When the vanadium gallium nitride V₃Ga₂N (P4₁32) is calculated with vdW-DF3-opt2, the average DOS within approximately ±0.4 eV of the Fermi level is 0.647 states/eV per atom.
We ran r2SCAN on Fe₂Pd₈Ag intermetallic (C2/m) and found that its average DOS within approximately ±0.4 eV of the Fermi level is 0.652 states/eV per atom, its degree of spin polarisation around EF is -47.60 %, its shear modulus (VRH average) is 55.59 GPa, its E_VRH is 150.2 GPa, its maximum local spin moment is 3.555 μ_B and its Voigt-Reuss-Hill Poisson ratio ν_VRH is 0.351.
When the neutral point defect V_{Ag} in silver oxide Ag₃O (P3̄1m) (24-atom simulation cell) is calculated with MS0, the average DOS within approximately ±0.4 eV of the Fermi level is 0.329 states/eV per atom.
We ran HSE06 on the point defect P_{C} (site 1 of 2) in tantalum niobium carbide TaNb₂C₃ (C2/m) (substituted fraction x = 1/18) and found that its average DOS within approximately ±0.4 eV of the Fermi level is 0.281 states/eV per atom.
We ran r2SCAN on Bi substituting for Sn in SrMgAlSn2 (I-4m2) (1 in 10) and found that its average DOS within approximately ±0.4 eV of the Fermi level is 0.315 states/eV per atom.
We ran AM05 on Au2Ag8In (C2/m) and found that its average DOS within approximately ±0.4 eV of the Fermi level is 0.266 states/eV per atom.
We ran PBEsol on Sc₄SiS₃ (I4/mmm) and found that its average DOS within approximately ±0.4 eV of the Fermi level is 0.364 states/eV per atom.
We ran HSE06 on the neutral point defect V_{Sr} in ordered Ba₀.₅Sr₀.₅Ge (Pmc2₁) (32-atom simulation cell) and found that its average DOS within approximately ±0.4 eV of the Fermi level is 0.237 states/eV per atom.
We ran TASK on a neutral S interstitial in Y5S7 (C2/m) (36-atom cell) and found that its average DOS within approximately ±0.4 eV of the Fermi level is 0.090 states/eV per atom.
We ran optB88-vdW on Pt substituting for Rh (next to 10 Ir and 2 Rh) in Ir5Rh3 (Cmmm) (1 in 12) and found that its average DOS within approximately ±0.4 eV of the Fermi level is 1.133 states/eV per atom.
When the neutral point defect V_{Sb} in SbN₂Te₂ (P1̄) (35-atom simulation cell) is calculated with r²SCAN+D3(BJ), the average DOS within approximately ±0.4 eV of the Fermi level is 0.240 states/eV per atom.
When the neutral point defect V_{Hf} (next to 6 C) in Hf₄BC₃ (Pm3̄m) (32-atom simulation cell) is calculated with r2SCAN, the average DOS within approximately ±0.4 eV of the Fermi level is 0.345 states/eV per atom.
When NbRuAu (Cmcm) is calculated with HISS, the average DOS within approximately ±0.4 eV of the Fermi level is 0.310 states/eV per atom.
When a neutral Sn-on-Au antisite in AuCu3Sn2Bi2 (P3m1) (32-atom cell) is calculated with r²SCAN+rVV10, the average DOS within approximately ±0.4 eV of the Fermi level is 0.364 states/eV per atom.
We ran PBEsol+SOC on C15 Co₂Ta (Fd3̄m) and found that its average DOS within approximately ±0.4 eV of the Fermi level is 1.489 states/eV per atom, its maximum local spin moment is 0.362 μ_B and its maximum absolute local orbital moment is 0.040 μ_B.
We ran BEEF-vdW on HfZr4Zn5 (P4/mmm) and found that its average DOS within approximately ±0.4 eV of the Fermi level is 0.518 states/eV per atom.